CaF2-type NiSi2, neutral N(i), 24-atom cell, Si-rich / DFT (PBEsol) / ΔEf: 1.60 eV
monoclinic magnesium cadmium fluoride Mg3CdF8 [P2/m, no. 10], neutral V(F) (site 3 of 4), 24-atom cell, from the pure elements / DFT (r2SCAN) (remark: doubtful) / ΔEf: 5.35 eV